{"compound": "product complex for MoCl5 + Si(NH2)4 → Mo(NH2)Cl4 + SiCl(NH2)3 in the gas phase", "system": "doublet; second reactant: a molecular model of an amino group; surface modeled: silicon nitride", "method": "PBE0-D3(BJ)//ωB97X-D3(BJ)", "remark": "not checked against measurements", "enthalpy at 298 K relative to the separated reactants [kJ/mol]": -139.4}
{"compound": "dissociative ionization of gaseous Mn(O2CH) by electron impact yielding Mn⁺ + O2CH + 2 e⁻", "method": "ωB97M-V//ωB97X-D3(BJ)", "remark": "not checked against measurements", "thermochemical threshold energy at 0 K [eV]": 11.19}
{"compound": "bare TiSi2 (001) substrate (C54 phase)", "system": "surface Ti atom (bonded to 8 Si, and to F of the adsorbate; 0.1 Å above the adsorbate-free surface's top heavy atom) beside reacted WF6 (split into F4W (on Si and Ti), F (on Si and Ti) and F (on Ti)), coverage = 0.64/nm2", "method": "RPBE ΔSCF on r2SCAN+rVV10 geometries", "remark": "its lab check passed, but had no case like this; the thin slab distorts; the surface is metastable, as it has a lower form; other products may be lower", "core-level Ti 2p3/2 binding-energy shift (relative to the substrate's own line) [eV]": 0.74}
{"compound": "H_i defect in amorphous In-Ga-Zn oxide, cation ratio In:Ga:Zn = 1:3:2", "method": "DD-PBE0", "remark": "a learned potential made the glass; not checked against measurements; some of its traps are shallow in r2SCAN, and may ionise in a larger cell", "standard deviation over sites of the transition level (+1/-1) [eV]": 0.17, "standard deviation over sites of the transition level (+1/-1, after any downhill hop at each charge) [eV]": 0.17}
{"compound": "OSG (SiCOH) with a Si-CH2-Si to Si-O-Si ratio of 1:3 (Si32C16O48H32 cell)", "system": "reaction Si-C + H2O → Si-OH + H-C of one molecule with one Si-C bond, attack on Si bonded to 2 O and 2 C, cleaving one typical 1.87 Å bond to C that carries 2 H and 2 Si, at 108°, 108° and 120° to that bond", "method": "r2SCAN+rVV10", "remark": "not checked against measurements; the glass is a bond-switching model", "energy of the molecule beside the bond before it reacts (relative to the free gas and the empty glass) [eV]": -0.43}
{"compound": "bare TiN(100)", "system": "reaction Mo(NMe2)4 → C8H23MoN4* + H* (by C-H scission, on the surface's metal atoms; Mo(NMe2)4 = tetrakis(dimethylamido)molybdenum) at a full inhibitor layer of aniline (bound by aniline → C6H6N* + ½ H2; 4.5 per nm²), 1.78 nm² cell", "method": "rev-vdW-DF2//r2SCAN+rVV10", "remark": "not checked against measurements; from a constrained structure, not a true saddle; the inhibitors move aside, over an unknown barrier", "transition-state energy (relative to the separated reactants) [eV]": 3.88, "shift of the transition-state energy by the inhibitor (inhibited less uninhibited surface, each at its best site) [eV]": 6.32}
{"compound": "the reaction RuCl2(CO)3* + AlH3* → RuCl(CO)3* + AlH3Cl* on Ru(0001)", "method": "rev-vdW-DF2", "remark": "this method missed its lab check; the saddle has no imaginary mode on a rigid slab; the saddle is mainly another motion than the bond's breaking", "activation barrier from the separately adsorbed reactants [eV]": 0.34}
{"compound": "180° polarization domain wall on (10-10) in wurtzite-structure Al0.750Mg0.167Ta0.083N", "system": "IDB* zigzag inversion boundary, a single random decoration of 216 lattice sites", "method": "r2SCAN+rVV10", "mean bond length of Al (inside a domain) [Å]": 1.902, "mean bond length of Mg (inside a domain) [Å]": 2.055, "mean bond length of Ta (inside a domain) [Å]": 1.980, "mean bond length of Al (at the wall) [Å]": 1.897, "mean bond length of Mg (at the wall) [Å]": 2.052, "mean bond length of Ta (at the wall) [Å]": 1.984}
{"compound": "cobalt aluminide", "space_group": "Pm-3m", "system": "Co randomly substituted for Al, starting from ferromagnetic order, with defects on 24% of aluminum positions, or 11.8 out of 100 sites in the crystal", "method": "DFT (PBEsol)", "typical distance from Al to the nearest Al [Å]": 2.80, "typical distance from Al to the nearest Co [Å]": 2.41, "typical distance from Co to the nearest Co [Å]": 2.41}
{"compound": "amorphous InGaZnO4 (cooled at 270 K/ps)", "system": "O atom (bonded to 2 In, 1 Ga and 1 Zn; 3.14 Å from the defect) at interstitial H (charge -1; as a hydroxyl; nearest metals Ga at 2.5 Å, Ga at 2.6 Å, Zn at 2.6 Å, Ga at 2.8 Å and Zn at 2.9 Å)", "method": "LAK on r2SCAN geometries", "remark": "such values missed their lab check; a learned potential made the glass; it may ionize in a larger cell; metals trap two of the electrons, and in HSE06 such forms are almost never as stable as charge +1", "quadrupole coupling C_Q of ¹⁷O [MHz]": -2.53}
{"compound": "pristine Mo(110)", "system": "reaction [CHO2]* + MoCl5 → Cl* + [CHO2]MoCl4* at a full inhibitor layer of HCOOH (bound by HCOOH → CHO2* + ½ H2; 7.2 per nm²), cell footprint 1.54 nm², gas pressure set to 10 Pa", "method": "transition-state theory on r2SCAN+rVV10", "remark": "not checked against measurements; each molecule is taken to wait as the bound ion; from a constrained structure, not a true saddle; the constraint may raise the top; with estimated vibrations", "log10 of the reverse rate constant in s⁻¹ (400 °C)": 10.4}
{"compound": "OH/NH-covered β-Si3N4(0001), with 6.0 OH nm⁻² and 6.0 NH nm⁻²", "system": "tricarbonyl(trimethylenemethane)ruthenium adsorbed on a full inhibitor layer of (dimethylamino)trimethylsilane (bound by SiMe3(NMe2) + H* → SiC3H9* + C2H7N; 2.0 per nm²), less one molecule per cell,, surface cell area 1.50 nm²", "method": "transition-state theory on HSE06-D3(BJ)//r2SCAN+rVV10", "remark": "not checked against measurements; the slab has a lower form; with estimated vibrations", "Arrhenius activation energy of molecular desorption (250 °C) [eV]": 0.62, "log10 of the rate constant of molecular desorption in s⁻¹ (150 °C)": 10.2, "log10 of the rate constant of molecular desorption in s⁻¹ (250 °C)": 11.6, "log10 of the rate constant of molecular desorption in s⁻¹ (350 °C)": 12.5}
{"compound": "tetragonal rutile tin dioxide", "system": "Ta_Sn–V_Sn center, defect charge of -3", "method": "r2SCAN meta-GGA", "Bader charge of Sn (mean over 2 atoms 4.5 Å from the defect's centre) [e]": 2.54, "Bader charge of Sn (mean over 2 atoms 4.6 Å from the defect's centre) [e]": 2.56, "Bader charge of Sn (one atom 4.9 Å from the defect's centre) [e]": 2.56}
{"compound": "bond scission of adsorbed Nb(CH2)(CH3) that gives Nb(CH3)* and CH2* on the Si-terminated (10-12) surface of NbSi2", "method": "RPBE//rev-vdW-DF2", "remark": "this method puts whole depositions too far uphill", "reaction energy (each species adsorbed separately) [eV]": -0.10}
{"compound": "tungsten disilicide", "space_group": "I4/mmm", "system": "vacancy-mediated In diffusion, substitutional on the Si site, paired with V_Si", "method": "r2SCAN meta-GGA", "Bader charge of In (at the transition state) [e]": 0.27, "magnetic moment of In (at the transition state) [μB]": 0.0, "relaxation volume (at the transition state) [Å³]": 8.8, "shortest In-Si distance (at the transition state) [Å]": 2.63, "shortest In-W distance (at the transition state) [Å]": 2.68}
{"compound": "Be-substituted rocksalt MgO (1 Be_Mg per 16-f.u. cell)", "system": "(111) film at -2% biaxial strain, space group Cm, pseudocubic axes a ≤ b ≤ c, single domain at 0 K and fixed strain", "method": "DFT (PBEsol)", "remark": "not checked against measurements; r2SCAN+rVV10 misses the rise in permittivity seen in real (Be,Mg)O films", "permittivity between fields of ±1 MV/cm (normal to the film)": 10.6, "polarization induced by 1 MV/cm (normal to the film, in the stiffer sense) [μC/cm²]": 0.85, "energy density stored at 1 MV/cm (normal to the film, in the stiffer sense) [J/cm³]": 0.42}
{"compound": "otherwise H-covered Si(111)", "system": "reaction NH3(g) → NH2* + H* (dissociative adsorption) at two neighbouring top atoms (bare Si and bare Si), 1.15 nm² cell", "method": "RPBE//r2SCAN+rVV10", "remark": "not checked against measurements", "adsorption energy before reaction (negative if bound) [eV]": -1.07, "reaction energy (from the separated reactants to the product) [eV]": -2.09}
{"compound": "the aqueous oxidation of the Ge-H bond of GeH(GeH3)2-H (a cluster model of germanium) by H2O2 with HF", "system": "3 further explicit waters, etchant at 1 mol/L, its parts already together, one-step oxidation", "method": "ωB97M-V/SMD//B3LYP-D4", "remark": "this method missed its lab check", "electronic energy of the reactant complex relative to the separated reactants [kJ/mol]": -22.0, "electronic energy of the product complex relative to the separated reactants [kJ/mol]": -411.3}
{"compound": "amorphous 4:1:1 indium-gallium-zinc oxide", "system": "12 O atoms (those within 4 Å of the defect) at an O vacancy (charge +2; the missing O was bonded to 2 In and 1 Ga; nearest metals In at 2.1 Å, In at 2.2 Å, Ga at 2.2 Å, In at 3.2 Å and In at 3.9 Å)", "method": "r2SCAN meta-GGA", "remark": "not checked against measurements; a learned potential made the glass; without the cell's charged background, about 0.2 eV higher per unit of positive charge", "mean initial-state O 1s binding-energy shift (relative to the same atoms without the defect) [eV]": 0.29}
{"compound": "amorphous Al2O3 with 7.2 OH per nm²", "system": "reaction O-H* + Mo(NtBu)2(NMe2)2 → O-Mo(NtBu)2(NMe2)* + HNMe2 (Mo(NtBu)2(NMe2)2 = bis(tert-butylimido)bis(dimethylamido)molybdenum) at a full inhibitor layer of ethanol (bound by EtOH + OH* → C2H5O* + H2O; 5.4 per nm²), 1.11 nm² cell, gas at 10 Pa", "method": "transition-state theory on r2SCAN+rVV10", "remark": "not checked against measurements; a surface atom is drawn up, over an unknown barrier; an unconfirmed saddle; crowded by its periodic images; one patch of a glass that a learned potential made; the slab has a lower form; with estimated vibrations", "log10 of the prefactor of the reaction from the adsorbed state in s⁻¹ (250 °C)": 10.2, "log10 of the rate constant of the reaction from the adsorbed state in s⁻¹ (250 °C)": -15.6}
{"compound": "reaction [Cu(CH2N5)(H2O)5]⁺ ⇌ [Cu(CH2N5)(OH)(H2O)3] + H2O + H⁺ in aqueous solution", "system": "ligand, in any protonation state: 5-aminotetrazolate", "method": "r2SCAN-D4/SMD//B3LYP-D4 with no outer waters and a literature proton hydration energy", "remark": "the same calculation in ωB97M-V/SMD missed its lab check; the method's mean absolute error on like measurements is 4.0 log units", "pKa at 25 °C": 4.8}
{"compound": "Hf0.5Zr0.5O2 in space group Pca2₁ (No. 29)", "system": "(001) layer biaxially strained by 0%, one Hf16Zr16O64 quasirandom cell, no configurational averaging", "method": "r2SCAN+rVV10", "mean Born effective charge of Hf [e]": 5.25, "mean Born effective charge of Zr [e]": 5.33, "mean Born effective charge of O [e]": -2.65}
{"compound": "m-hafnium oxide", "system": "point defect N_i, N↑ − N↓ equivalent to 1 μB at q = -2 and 0 μB at q = -3", "method": "HSE06 hybrid DFT", "remark": "one charge is never the lowest (negative U); the same atoms are lower as another defect", "mass-weighted displacement ΔQ between the charge states (-2/-3) [amu^½ Å]": 7.46, "largest displacement of an atom between the charge states (-2/-3) [Å]": 0.46}
{"compound": "gas-phase reaction SeH(OtBu) → Se + tBuOH", "method": "r2SCAN-D4//PBE0-D3(BJ)", "remark": "not checked against measurements; the products need a change of spin", "activation enthalpy at 298 K (one step) [kJ/mol]": 153.5}
{"compound": "a-SiO2 slab with 4.1 surface OH per nm²", "system": "reaction O-H* + Ru(EtCp)(NC4H4) → O-Ru(EtCp)* + pyrrole (Ru(EtCp)(NC4H4) = (ethylcyclopentadienyl)(pyrrolyl)ruthenium) at a full inhibitor layer of acetic acid (bound by AcOH + OH* → C2H3O2* + H2O; 3.4 per nm²), less one molecule per cell,, cell footprint 1.45 nm², gas pressure set to 10 Pa", "method": "transition-state theory on optB88-vdW//r2SCAN+rVV10", "remark": "not checked against measurements; one patch of a glass that a learned potential made; the slab has a lower form; with estimated vibrations", "log10 of the net rate per site in s⁻¹, ignoring competing reactions (150 °C)": -2.9, "log10 of the net rate per site in s⁻¹, ignoring competing reactions (250 °C)": -2.2, "log10 of the net rate per site in s⁻¹, ignoring competing reactions (350 °C)": -2.2}
{"compound": "the gas-phase dissociative ionization e⁻ + TaI3 → TaI2 + I⁺ + 2 e⁻", "method": "B2GP-PLYP-D3(BJ)//ωB97X-D3(BJ)", "remark": "not checked against measurements; includes a large, rough spin-orbit shift; a ground state's spin is unsure", "thermochemical threshold energy at 0 K [eV]": 13.77}
{"compound": "shorted FeCAP made of (001)-oriented Pca21 Hf0.5Zr0.5O2 and (111)-oriented, titanium-terminated TiN electrodes", "system": "8 cation planes thick, ordered alloy, rock-salt TiN strained to fit the film, abrupt single-domain model, polarization counted from cubic fluorite, at the interface that the polarization points toward", "method": "r2SCAN+rVV10", "remark": "not checked against measurements; the film became distorted at an interface; the film reconstructed here", "areal density of contacts from the film's Zr to the electrode's Ti [per nm²]": 12.6, "shortest length of contacts from the film's Zr to the electrode's Ti [Å]": 2.87, "mean length of contacts from the film's Zr to the electrode's Ti [Å]": 3.31}
{"compound": "gas-phase dissociation GeCl3(OiPr)⁻ → GeCl2(OiPr)⁻ + Cl", "method": "ωB97M-V//ωB97X-D3(BJ)", "remark": "not checked against measurements", "dissociation energy at 0 K [eV]": 1.92}
{"compound": "t-Hf0.25Zr0.75O2 (space group P42/nmc) with uncompensated vacancies on 4.69% of the O sublattice", "system": "cell and ions relaxed to zero stress, single Zr24Hf8O61 SQS cell", "method": "r2SCAN meta-GGA", "remark": "not checked against measurements", "shortest edge of the pseudocubic cell [Å]": 5.074, "middle edge of the pseudocubic cell [Å]": 5.081, "longest edge of the pseudocubic cell [Å]": 5.201}
{"compound": "HI adsorbed on the clean Co(0001) surface", "system": "molecular adsorbate, areal density 1.19 nm⁻²", "method": "r2SCAN+rVV10", "remark": "at best metastable, as a reacted form is lower in r2SCAN+rVV10", "deformation energy of the surface [eV]": 0.05, "deformation energy of the adsorbate [eV]": 0.03, "interaction energy of the deformed adsorbate and surface [eV]": -0.73, "nonlocal dispersion term of the adsorption energy [eV]": -0.29, "zero-point energy change on adsorption [eV]": 0.02, "highest harmonic wavenumber of the adsorbate [cm-1]": 1879}
{"compound": "(110) slab in vacuum with 3 cation layers cleaved from bulk rock-salt ZnO (space group Fm-3m)", "system": "adsorbate-free", "method": "r2SCAN+rVV10", "remark": "not checked against measurements; it may have no barrier to the lower form; only metastable", "mean bond length of O bound to 4 cations (at the surface) [Å]": 2.11, "mean Bader charge of O bound to 4 cations (at the surface) [e]": -1.22}
{"compound": "gas-phase dissociative electron attachment e⁻ + RhMe(CO)2 → RhMe(CO)⁻ + CO", "method": "PBE0-D3(BJ)//ωB97X-D3(BJ)", "remark": "not checked against measurements", "thermochemical threshold energy at 0 K [eV]": 0.29}